First-principles data

- V3Mo5 (P4/mmm): HSE06 hybrid DFT density of states within about 0.4 eV of the Fermi energy 0.481 states/eV per atom